Simulation summary

r²SCAN ΔSCF gives the F_O–H_i pair in rhombohedral LAO (charge 0, atom: Al with 1 H at 1.80 Å, 5 O at 1.85 to 1.97 Å and 1 F at 2.41 Å, 1.8 Å from the defect) (remark: such values missed their lab check, which had only other elements) a core-level Al 2p binding-energy shift (relative to the perfect crystal) of 0.02 eV, an initial-state part of the Al 2p shift (relative to the perfect crystal) of 0.15 eV and a final-state (screening) part of the Al 2p shift (relative to the perfect crystal) of -0.13 eV.